First-principles data

According to DFT (PBE), the (100) surface of As1 Fe1 Li1 (P4/nmm) (7.6 Å thick layer) has a WF of 4.11 eV.